Simulation summary

According to r2SCAN meta-GGA, dinickel silicide in Cmcm has an elastic modulus c44 of 123 GPa, an elastic modulus c55 of 112 GPa and an elastic modulus c66 of 8.1 GPa.

At the r²SCAN+rVV10 level, sodium octahydridotriborate in Pmn21 shows an elastic modulus c11 of 30.6 GPa, an elastic modulus c12 of 20.5 GPa, an elastic modulus c13 of 8.3 GPa, an elastic modulus c22 of 37.2 GPa, an elastic modulus c23 of 11.6 GPa and an elastic modulus c33 of 28.2 GPa.